## orthorhombic Mg₆CdZnO₈ [Cmmm], Cu_{Mg} center (site 2 of 2), 1 in 12
HSE06 results
theoretical HOMO-LUMO gap: 3.010 eV
cell spin magnetic moment: 1 μB
largest local spin magnetic moment μ_spin: 0.741 μB

## orthorhombic ordered HgS₀.₂₅Se₀.₇₅ [Pmn2₁], As_{Se} center (site 1 of 2), 1 in 12
r2SCAN results
theoretical HOMO-LUMO gap: 0.000 eV

## monoclinic Cd₂Sn₂P₃Sb [C2], Pb_{Sn} center, 1 in 8
TM results
theoretical HOMO-LUMO gap: 0.161 eV

## orthorhombic Ga₄NPAs₂ [Amm2], Sb_{As} center, 1 in 8
r2SCAN results
theoretical HOMO-LUMO gap: 0.000 eV

## Ruddlesden–Popper Sr3Ti2O7 [I4/mmm], Cd substituting for Ti, 1 in 8
HSE06 results
theoretical HOMO-LUMO gap: 0.000 eV

## rhombohedral ScBi₂InO₆ [R3], Sn_{Bi} center (site 2 of 2), 1 in 8
r2SCAN0 results
theoretical HOMO-LUMO gap: 2.546 eV
cell spin magnetic moment: 1 μB
largest local spin magnetic moment μ_spin: 0.212 μB

## triclinic MgBi₄O₈ [P1], As_{Bi} center (site 3 of 4), 1 in 8
GW (G0W0 from r2SCAN) results
theoretical HOMO-LUMO gap: 2.041 eV

## orthorhombic ordered Si₀.₅Sn₀.₅ [Pmm2]
PBEsol results
theoretical HOMO-LUMO gap: 0.000 eV

## 2H delafossite AgAlO₂, S_{O} center, 25% S
WC results
theoretical HOMO-LUMO gap: 0.000 eV

## Si8Ge5Sn3 [P3m1], Mn substituting for Si (site 5 of 8), 1 in 24
PBEsol results
remark: doubtful: the moment doesn't fit the electron count, so bands are partly filled on this k-mesh
theoretical HOMO-LUMO gap: 0.000 eV

## triclinic LiCl₂ [P1̄], neutral V_{Cl} center (1-fold site), 24-atom cell
evGW0@r2SCAN results
theoretical HOMO-LUMO gap: 4.758 eV

## triclinic H₂VSeO₅ [P1̄]
DD-PBE0 results
theoretical HOMO-LUMO gap: 3.720 eV
largest local spin magnetic moment μ_spin: 0.808 μB